We ran DFT-PBEsol on ZnHg3Se4 (Cm) and found that its vt (polycrystal) is 1.461 km/s and its elastic Debye temperature θD is 163.0 K. When ordered CdSiP₀.₅SbAs₀.₅ (C2, monoclinic) is calculated with DFT-PBEsol, the vt (polycrystal) is 2.346 km/s and the elastic Debye temperature θD is 264.0 K. When ordered Mg₀.₇₅Cd₀.₂₅B₂ (P6/mmm, hexagonal) is calculated with BEEF-vdW, the vt (polycrystal) is 5.158 km/s and the elastic Debye temperature θD is 788.6 K. We ran DFT-r2SCAN on magnesium molybdenum oxide (MgMoO₄) (Cmcm, orthorhombic) and found that its vt (polycrystal) is 3.375 km/s and its elastic Debye temperature θD is 472.8 K. When Zr3Ti3MnCo2Pd3 (Cmm2) is calculated with SevenNet-l3i5 (machine-learned potential), the vt (polycrystal) is 1.792 km/s and the elastic Debye temperature θD is 239.3 K. We ran DFT-PBEsol on Ga2BNP2 (Cm) and found that its vt (polycrystal) is 4.394 km/s and its elastic Debye temperature θD is 600.9 K. We ran DFT-HSE06 on intermetallic PtAu₂Cu (Cmmm, orthorhombic) and found that its vt (polycrystal) is 1.596 km/s and its elastic Debye temperature θD is 214.3 K. We ran DFT-r2SCAN on ordered AgCdI₁.₅Cl₁.₅ (Cm, monoclinic) and found that its vt (polycrystal) is 0.974 km/s and its elastic Debye temperature θD is 105.0 K.